DFT results

r2SCAN with HSE06 band edges predicts that an Y$_5$Si$_3$ contact to Ge(001) has an electron barrier of 0.216 eV and a hole barrier of 0.436 eV.
r2SCAN+rVV10 with HSE06 band edges gives fcc Th(100) deposited on monoclinic Bi$_2$In$_4$S$_9$(100) (remark: this method failed a lab check: a barrier's change between two metals on one substrate) an electron barrier of 0.201 eV and a hole barrier of 2.10 eV.
r2SCAN+rVV10 with HSE06 band edges gives Pmn21 Cu2MgSiS4(010) on F-43m BeSe(111)A a valence offset (film less substrate) of -0.485 eV and a conduction offset (film less substrate) of -0.713 eV.
r²SCAN predicts that Sc$_5$HfN$_6$ in C2/m, No. 12 has a density of 5.93 g/cm³, an energy above competing phases of -12 meV/atom, a cohesive energy of 6.80 eV/atom and a states at Fermi level of 0.13 per eV per atom.
r2SCAN+rVV10 predicts that Sr$_3$MgO in Pm$\bar{3}$m, No. 221 has a density of 3.42 g/cm³, an energy above competing phases of 68 meV/atom, a cohesive energy of 3.28 eV/atom and a states at Fermi level of 0.72 per eV per atom.
r²SCAN predicts that TiMnFe$_4$ in F$\bar{4}$3m, No. 216 has a shear modulus of 86 GPa and a Young's modulus of 218 GPa.
r2SCAN+rVV10 gives the L12 HfIr$_3$(110)/double perovskite Ca$_3$WO$_6$(010) interface a shortest distance across of 1.96 Å and an interface dipole of 0.369 eV.
r2SCAN+rVV10 predicts that BaNiO3(11-20) (P63/mmc) on a Sr4As2O(001) (I4/mmm) substrate has a work of separation of 1.31 J/m², a shortest distance across of 1.89 Å and an interface dipole of 0.920 eV.
r²SCAN gives Pt$_2$B in P6$_3$/mmc, No. 194 a formation energy of -0.19 eV/atom.
r2SCAN+rVV10 predicts that the chalcopyrite AgInTe$_2$(001)/monoclinic TaON(11$\bar{1}$) interface has a work of separation of 0.480 J/m², a shortest distance across of 2.13 Å and an interface dipole of 0.484 eV.
r2SCAN+rVV10 gives the orthorhombic ZrSi(001)/monoclinic MgGeO$_3$(110) interface (remark: this method failed a lab check: work of separation) a work of separation of 1.23 J/m².
r2SCAN+rVV10 gives the monoclinic HfS$_3$(001)/SiO$_2$(001) [P4$_1$2$_1$2] interface, coincidence cell 2 a work of separation of 0.560 J/m², a shortest distance across of 1.95 Å and an interface dipole of -2.31 eV.
r2SCAN+rVV10 gives Pnnm RuP2(010) on R-3c AlF3(01-12), fit 2 a work of separation of 0.846 J/m², a shortest distance across of 2.21 Å and an interface dipole of -1.43 eV.
r2SCAN+rVV10 predicts that Bi(0001) on CaWO4(112) (scheelite structure) has a spacing of 1.97 Å.
r2SCAN+rVV10 gives the fcc Cu(111)/monoclinic Cu$_2$SnS$_3$(010) interface (remark: this method failed a lab check: work of separation) a work of separation of 1.72 J/m².
r2SCAN+rVV10 predicts that the cubic PbTe(100)/X$_1$-La$_2$SiO$_5$(010) interface has a work of separation of 0.537 J/m², a shortest distance across of 2.29 Å and an interface dipole of 0.375 eV.
r2SCAN+rVV10 gives the tetragonal FePd(001)/body-centered tetragonal In(110) interface a work of separation of 2.41 J/m², a shortest distance across of 2.68 Å and a contact potential of 0.593 eV.
r²SCAN predicts that Nb$_5$Sn in Cmmm, No. 65 (partner: MgO(001), face: (0 0 1)) has a work of adhesion to MgO(001) by r2SCAN of 0.90 J/m².
r2SCAN+rVV10 predicts that the hexagonal YGa$_2$(10$\bar{1}$1)/MAX-phase Ti$_2$AlN(0001) interface has a work of separation of 3.26 J/m², a shortest distance across of 2.56 Å and a contact potential of -0.720 eV.
HSE06 + spin-orbit coupling gives the Cd$_{0.75}$Mg$_{0.25}$S$_{0.875}$Se$_{0.125}$/Zn$_{0.4375}$Cd$_{0.5625}$S$_{0.6875}$Te$_{0.3125}$ interface, strained to InP (001) an electron barrier from the first layer into the second of 0.0665 eV and a theoretical first layer's gap of 2.41 eV.
r2SCAN+rVV10 gives the fluorite CaF$_2$(111)/β-TeO$_3$(10$\bar{1}$1) interface a work of separation of 1.04 J/m², a shortest distance across of 1.92 Å and an interface dipole of -1.62 eV.
r2SCAN+rVV10 gives the cubic MgAg(100)/orthorhombic TiSi(210) interface a work of separation of 1.90 J/m², a shortest distance across of 2.43 Å and a contact potential of -0.219 eV.
r2SCAN+rVV10 with HSE06 band edges gives P4/nmm PrSF(001) on P42/m PdS(001) (remark: 4f levels left out) a valence offset (film less substrate) of -0.358 eV and a conduction offset (film less substrate) of 0.838 eV.
r2SCAN+rVV10 with HSE06 band edges gives ε-GaSe(0001)/trigonal BaMg$_2$Bi$_2$(0001) a valence offset (film less substrate) of -1.96 eV and a conduction offset (film less substrate) of -0.753 eV.
r2SCAN+rVV10 with HSE06 band edges predicts that rhombohedral SrZrN$_2$(10$\bar{1}$4)/TiO$_2$(100) [P4$_2$/mnm] has a valence offset (film less substrate) of 2.83 eV and a conduction offset (film less substrate) of 0.602 eV.
r2SCAN+rVV10 gives a ScOBr/PtTeS van der Waals heterostructure a binding energy of 11.1 meV/Å², a spacing of 3.39 Å and an interface dipole of -0.118 eV.
a dielectric-dependent hybrid + spin-orbit coupling gives the β-Al$_{0.5}$In$_{0.25}$Ga$_{1.25}$O$_3$/β-Ga$_2$O$_3$ interface, strained to β-Ga$_2$O$_3$ (001) an electron barrier from the first layer into the second of -0.185 eV, a theoretical first layer's gap of 5.16 eV and a theoretical second layer's gap of 5.04 eV.
r²SCAN gives a LaSi$_2$ contact to InAlAs$_2$(001) an interface energy of -0.391 J/m².
HSE06 + spin-orbit coupling predicts that the Al$_{0.1875}$Ga$_{0.8125}$N/Al$_{0.8125}$Ga$_{0.1875}$N interface, strained to Al$_{0.1875}$Ga$_{0.8125}$N (10$\bar{1}$0) has an electron barrier from the first layer into the second of 0.667 eV, a theoretical first layer's gap of 3.62 eV and a theoretical second layer's gap of 4.70 eV.
r2SCAN+rVV10 gives the cubic YN(100)/tetragonal SnO$_2$(100) interface, coincidence cell 2 a work of separation of 0.905 J/m², a shortest distance across of 2.35 Å and an interface dipole of -2.09 eV.
r2SCAN with HSE06 band edges predicts that a TiN contact to ZnSe(110) (remark: this method failed a lab check: a barrier's change between two contacts on one III–V crystal; this method failed a lab check: a barrier's change between two nitrides or other such compounds on Si or Ge) has an electron barrier of 1.12 eV and a hole barrier of 1.17 eV.
r2SCAN+rVV10 gives the rhombohedral RbSmS$_2$(11$\bar{2}$0)/cubic SrTiO$_3$(100) interface a work of separation of 0.976 J/m², a shortest distance across of 2.32 Å and an interface dipole of -0.424 eV.